First-principles data

* ordered In0.5Al0.5N (space group P3m1), biaxially strained by +1% in the (0001) plane: LDA lowest zone-center optical phonon frequency (negative if imaginary) 148.9 cm^-1
* PtSnZrSe6 (space group R3), biaxially strained by -1.6% in the (0001) plane: rev-vdW-DF2 lattice constant a 6.411 Å, c-axis lattice parameter 18.56 Å, crystallographic density D_x 6.627 g cm⁻³, mean nearest-neighbor separation 2.583 Å, smallest first-neighbour distance of tin 2.704 Å, largest Sn–ligand distance in the first coordination shell 2.735 Å
* AlNbO4 (space group P21/c): SevenNet-0 (machine-learned potential) E_form -2.60 eV per atom
* MnNa3KO4 (space group P-1): PBE+U lattice constant a 5.860 Å, lattice constant b 5.955 Å, c-axis lattice parameter 8.478 Å
* distrontium iridium tetroxide (space group I4/mmm): PBEsol lattice constant a 3.907 Å, c-axis lattice parameter 12.57 Å, crystallographic density D_x 7.469 g cm⁻³, mean nearest-neighbor separation 2.109 Å; vs expt.: a = 3.89, c = 12.92 Å (K2MgF4 type)
* Al2Sc2C2Ge (space group R3m): PBEsol electronic density of states near the Fermi level (within about 0.2 eV) 0.531 states/eV per atom
* Ag3La3Si2Ge (space group P-6): r²SCAN (remark: doubtful) electronic density of states near the Fermi level (within about 0.2 eV) 0.114 states/eV per atom
* Nb3MoCN3 (space group Pmm2): r²SCAN crystallographic density D_x 8.271 g cm⁻³, mean nearest-neighbor separation 2.160 Å, lattice constant a 3.114 Å, lattice constant b 4.352 Å, c-axis lattice parameter 6.351 Å, average of the 6 shortest interatomic distances from the Mo site 2.227 Å
* epsilon-iron monosilicide, biaxially strained by +0.8% in the (001) plane: r²SCAN lowest zone-center optical phonon frequency (negative if imaginary) 226.5 cm^-1
* ordered Cd0.5Zn0.5S0.75Se0.25 (space group Pm): Stillinger-Weber (force field) V/N 22.9 Å^3/atom
* ZrTiGe (space group Cmcm), biaxially strained by -2.4% in the (001) plane: PBEsol V/N 17.3 Å^3/atom
* ordered CuGa0.5Al0.5O2 (space group P-3m1): PBEsol (remark: doubtful: it includes the strain energy of another functional's geometry) E_form -1.73 eV per atom